Calculated properties

Formula, System, Theory, Remark, Lowest H ion impact energy that can deliver the threshold recoil for any residual damage [eV], Lowest He ion impact energy that can deliver the threshold recoil for any residual damage [eV], Lowest B ion impact energy that can deliver the threshold recoil for any residual damage [eV], Lowest F ion impact energy that can deliver the threshold recoil for any residual damage [eV], Lowest Ar ion impact energy that can deliver the threshold recoil for any residual damage [eV], Lowest As ion impact energy that can deliver the threshold recoil for any residual damage [eV]
Sb2Te3, "Sb recoil, tetradymite, 6 Te neighbours, 140 atoms, 0 K, r2SCAN+rVV10 lattice, kick direction [-0.84 1 -0.16 -0.28], 14° off the nearest bond, impact parameter 0.8 Å at the Te atom 3.1 Å downstream", r2SCAN molecular dynamics, not checked against measurements; from the kinematics of one head-on collision with a free atom, 319, 84.4, 34.7, 22.3, 14.0, 11.0
InGaZnO4, "recoiling O atom, layered, Ga/Zn-ordered structure, axes b < a < c, bonded to 3 In and 1 Zn, 182-atom cell at 0 K, kicked along [-0.12 -1 0.98], 48° from pointing at a bonded neighbour, on a line that passes 0.6 Å from the Ga atom 4.5 Å ahead", r2SCAN molecular dynamics, "this method missed its lab check in oxides; may be off, as a trajectory didn't conserve energy well; from the kinematics of one head-on collision with a free atom", 67.3, 23.4, 15.6, 15.1, 18.4, 25.9